DFT results

Calculations on the breaking of the silicon–silicon bond in Si(SiH3)F2-SiH3 (a molecular model of silicon) by the F⁻ anion with the NH4⁺ cation in water (3 extra explicit H2O, [preassociated etchant] = 1 M, associative alternative to the lowest-energy path found) with DLPNO-CCSD(T)/CBS//B3LYP-D4 plus ωB97M-V/SMD solvation (remark: this method missed its lab check; rough, as a constrained structure stands in for a saddle) yield a Gibbs free energy of activation ΔG‡ at 25 °C for the greatest climb from the reactants or any previously reached minimum of 61.7 kJ mol⁻¹.

With LC-ωPBE-D3(BJ)/SMD//B3LYP-D4, we obtain for the aqueous oxidation of the Ge-Ge bond of GeH(SiH3)2-GeH3 (a cluster model of SiGe) by HO2⁻ (3 further explicit waters, etchant at 1 mol/L, an alternative to the lowest path found, one-step oxidation) (remark: this method missed its lab check; ωB97M-V's barriers for Ge and SiGe are far above those from measured etch rates) a Gibbs free energy of activation ΔG‡ at 25 °C for the greatest climb from the reactants or any previously reached minimum of 148.2 kJ mol⁻¹.